Simulation summary

r2SCAN+rVV10 run on YVO3 (space group Pnma) finished: shear modulus = 93 GPa, Young's modulus = 242 GPa
r2SCAN run on Zn16TaSi15O48 (space group P1) finished: shear modulus = 49 GPa, Young's modulus = 123 GPa
r2SCAN+rVV10 run on tricadmium diarsenide (space group Ia-3) finished: shear modulus = 20 GPa, Young's modulus = 55 GPa; vs expt.: Cd3As2 (I41/acd): Young's modulus = 43.6 GPa (polycrystal, ultrasonic wave velocities)
r2SCAN run on LaYMn4Si4 (space group P4/mmm) finished: shear modulus = 69 GPa, Young's modulus = 164 GPa
r2SCAN run on ordered Hf0.5Ti1.5P (space group I4mm) finished: shear modulus = 90 GPa, Young's modulus = 228 GPa
r2SCAN run on La31Ti (space group Pm-3m) finished: shear modulus = 16 GPa, Young's modulus = 38 GPa
r2SCAN+rVV10 run on Sr9Sn3O2 (space group P-3m1) finished: shear modulus = 34 GPa, Young's modulus = 79 GPa
r2SCAN run on BaYCuSe3 (space group Cmcm) finished: shear modulus = 26 GPa, Young's modulus = 66 GPa
r2SCAN+rVV10 run on CdC4HO4N3·2H2O (space group P21/c) finished: shear modulus = 13 GPa, Young's modulus = 35 GPa
PBEsol run on CuGeSiP3 (space group Cm) finished: shear modulus = 54 GPa, Young's modulus = 136 GPa
r2SCAN run on SrNi3 (space group P63/mmc) finished: shear modulus = 36 GPa, Young's modulus = 94 GPa
r2SCAN run on BaNd2Mn2O7 (space group I4/mmm) finished: shear modulus = 81 GPa, Young's modulus = 208 GPa